Calculated properties

Calculations on the magnesium mercury manganese telluride Mg2HgMnTe4 in P3m1 with SCAN (remark: not the ground state) yield a formation energy of -0.64 eV per atom. Calculations on the scandium oxide ScO2 in I4_1/amd with RPA@r²SCAN yield an energy relative to the C2/m structure of 466.8 meV/atom. Calculations on the Ru-Pt-Ag-Al compound RuPt2AgAl4 in R-3m with DFT-r2SCAN yield a computed band gap of 0.00 eV. Calculations on the potassium barium phosphide KBaP in F-43m ((110)-plane biaxial strain: +1.2%) with rSCAN (remark: doubtful) yield a hole mass (harmonic mean over directions) of 1.381 m_e. With MACE-MPA-0 (machine-learned potential), we obtain for the Ti-Nb-Pt compound Ti2NbPt in Ama2 (remark: without LO-TO splitting) a highest zone-center phonon of 312 cm⁻¹. Calculations on the Ca-Co-Ni-Ga compound CaCoNi2Ga4 in R-3m ((10-10)-plane biaxial strain: -1.5%) with DFT-r2SCAN (remark: doubtful: the average over energy may be far from the value at the Fermi level itself, and can even change the other way) yield a density of states within about 0.2 eV of the Fermi level of 0.498 states/eV per atom. With OFR2, we obtain for the Ti-Pt-In compound Ti2Pt2In in P4/mbm (remark: doubtful) a refractive index at 589 nm of 3.404. Calculations on BaCa2Ag2Ga2 in R-3m with DFT-r2SCAN yield a volume of 28.5 Å³ per atom. With DFT-PBEsol, we obtain for the Ir-Pt compound Ir7Pt in Fmm2 a volume of 14.3 Å³ per atom. Calculations on the scandium iron oxide Sc4Fe2O in I4/mmm with DFT-HSE06 yield a largest spin moment on one atom of 2.773 μB. With MACE-MPA-0 (machine-learned potential), we obtain for the gadolinium tantalum oxide Gd6TaO12 in R-3 a shear modulus (Hill average) of 60.89 GPa, a Young's modulus (Hill average) of 160.4 GPa, an elastic constant C11 of 229.5 GPa, an elastic constant C12 of 114.6 GPa, an elastic constant C13 of 93.84 GPa and an elastic constant C33 of 249.6 GPa. Calculations on the Fe-Ir-Pd-Ni compound Fe3Ir2PdNi6 in Pmm2 with DFT-HSE06 yield a computed band gap of 0.00 eV. Calculations on W2VS4Te2 in P3m1 with r²SCAN+D3(BJ) yield a density of states within about 0.2 eV of the Fermi level of 0.175 states/eV per atom, a spin polarisation near the Fermi level of -80.10 % and a largest spin moment on one atom of 0.787 μB. With DFT-PBEsol, we obtain for the Ta-Pt compound TaPt in Pmma a bulk modulus of 269 GPa. Calculations on Mo2Sb3 in R-3c with DFT-PBEsol (remark: without LO-TO splitting) yield a highest zone-center phonon of 249 cm⁻¹. With DFT-r2SCAN, we obtain for Ag15P4S16Cl3 in I-43d (+3% biaxial strain in the (110) plane, other dimensions held) an energy relative to the unstrained cell of 13.12 meV/atom and a mean in-plane stress, positive in tension of 3.012 GPa.